First-principles data

ordered Mg$_{0.5}$Cd$_{0.25}$Zn$_{0.25}$O (space group P4mm, no. 99), (110) surface plane, slab thickness = 4.4 Å / GGA-PBEsol / mean distance to the nearest neighbour 2.098 Å / distance between the film's outermost nuclei 2.470 Å / shortest distance between two atoms 2.054 Å
Ru (elemental ruthenium), (0001) surface plane, slab thickness = 10.6 Å / GGA-PBEsol / mean distance to the nearest neighbour 2.585 Å / distance between the film's outermost nuclei 8.363 Å / shortest distance between two atoms 2.571 Å
GeSiCSn (space group R3m, no. 160), (11$\bar{2}$0) surface plane, slab thickness = 5.6 Å / GGA-PBEsol / mean distance to the nearest neighbour 2.049 Å / distance between the film's outermost nuclei 4.715 Å / shortest distance between two atoms 1.776 Å
anatase titanium(IV) oxide, (110) surface plane, slab thickness = 4.0 Å / GGA-PBEsol / mean distance to the nearest neighbour 1.825 Å / distance between the film's outermost nuclei 2.802 Å / shortest distance between two atoms 1.786 Å
SrCl2 (space group Pnnm), (100) surface, 13.2 Å film / r²SCAN / mean distance to the nearest neighbour 2.857 Å / distance between the film's outermost nuclei 12.06 Å / shortest distance between two atoms 2.812 Å
FeB-type titanium monosilicide, (001) surface plane, slab thickness = 9.9 Å / GGA-PBEsol / mean distance to the nearest neighbour 2.449 Å / distance between the film's outermost nuclei 9.121 Å / shortest distance between two atoms 2.367 Å
BaCuO2 (space group Cmcm), (001) surface, 8.0 Å film / r²SCAN / mean distance to the nearest neighbour 2.056 Å / distance between the film's outermost nuclei 6.113 Å / shortest distance between two atoms 1.852 Å
YGa$_2$ (space group P6/mmm, no. 191), (11$\bar{2}$0) surface plane, slab thickness = 6.3 Å / GGA-PBE / mean distance to the nearest neighbour 2.735 Å / distance between the film's outermost nuclei 4.631 Å / shortest distance between two atoms 2.536 Å
marcasite-type copper diselenide, (010) surface plane, slab thickness = 15.6 Å / GGA-PBE / mean distance to the nearest neighbour 2.433 Å / distance between the film's outermost nuclei 14.03 Å / shortest distance between two atoms 2.363 Å
yellow thallium monoiodide, atomically thin sheet, 4-layer-thick film / rev-vdW-DF2 / mean distance to the nearest neighbour 3.319 Å / height between the outermost atoms 23.00 Å / mean spacing of the layers 6.467 Å
Mn$_2$Fe$_2$Co (space group C2/m, no. 12), (110) surface plane, slab thickness = 11.1 Å / GGA-PBEsol / mean distance to the nearest neighbour 2.359 Å / distance between the film's outermost nuclei 10.07 Å / shortest distance between two atoms 2.293 Å
ordered MgS$_{0.25}$Se$_{0.75}$ (space group P$\bar{6}$m2, no. 187), (11$\bar{2}$0) surface plane, slab thickness = 4.5 Å / r²SCAN / mean distance to the nearest neighbour 2.505 Å / distance between the film's outermost nuclei 2.677 Å / shortest distance between two atoms 2.421 Å
K2PtSi2 (space group P-3m1), (11-20) surface, 11.5 Å film / r²SCAN / mean distance to the nearest neighbour 2.625 Å / distance between the film's outermost nuclei 8.328 Å / shortest distance between two atoms 2.124 Å
KLaTi$_2$O$_6$ (space group I$\bar{4}$2m, no. 121), (100) surface plane, slab thickness = 10.9 Å / GGA-PBEsol / mean distance to the nearest neighbour 1.989 Å / distance between the film's outermost nuclei 10.25 Å / shortest distance between two atoms 1.767 Å
PdAu (space group P4/nmm, no. 129), (110) surface plane, slab thickness = 8.1 Å / GGA-PBE / mean distance to the nearest neighbour 2.790 Å / distance between the film's outermost nuclei 6.159 Å / shortest distance between two atoms 2.758 Å
PdTe$_2$ (palladium ditelluride) (space group Pa$\bar{3}$, no. 205), (001) surface plane, slab thickness = 13.3 Å / GGA-PBE / mean distance to the nearest neighbour 2.738 Å / distance between the film's outermost nuclei 11.89 Å / shortest distance between two atoms 2.724 Å
SnSe$_2$ (stannic selenide) (space group P6$_2$22, no. 180), (11$\bar{2}$0) surface plane, slab thickness = 10.0 Å / GGA-PBE / mean distance to the nearest neighbour 2.552 Å / distance between the film's outermost nuclei 7.744 Å / shortest distance between two atoms 2.314 Å
Fe$_3$Ge (space group P6$_3$/mmc, no. 194), (0001) surface plane, slab thickness = 4.0 Å / LDA / mean distance to the nearest neighbour 2.386 Å / distance between the film's outermost nuclei 2.523 Å / shortest distance between two atoms 2.349 Å
Ga2PSb (space group P3m1), (11-20) surface, 8.3 Å film / GGA-PBE / mean distance to the nearest neighbour 2.435 Å / distance between the film's outermost nuclei 7.252 Å / shortest distance between two atoms 2.332 Å
rock-salt germanium carbide, (001) surface plane, slab thickness = 10.9 Å / GGA-PBEsol / mean distance to the nearest neighbour 2.136 Å / distance between the film's outermost nuclei 8.581 Å / shortest distance between two atoms 2.124 Å
3R-molybdenum(IV) selenide, atomically thin sheet, 3-layer-thick film / PBE+D3(BJ) / mean distance to the nearest neighbour 2.527 Å / height between the outermost atoms 16.04 Å / mean spacing of the layers 6.347 Å
Sc2O3 (space group R-3c), (10-11) surface, 4.4 Å film / GGA-PBEsol / mean distance to the nearest neighbour 1.990 Å / distance between the film's outermost nuclei 2.763 Å / shortest distance between two atoms 1.956 Å
2H-niobium(IV) sulfide, atomically thin sheet, 2-layer-thick film / PBE+D3(BJ) / mean distance to the nearest neighbour 2.467 Å / height between the outermost atoms 9.130 Å / mean spacing of the layers 5.995 Å
hexagonal close-packed elemental manganese, (0001) surface plane, slab thickness = 4.0 Å / GGA-PBE (remark: doubtful) / mean distance to the nearest neighbour 2.313 Å / distance between the film's outermost nuclei 1.816 Å / shortest distance between two atoms 2.313 Å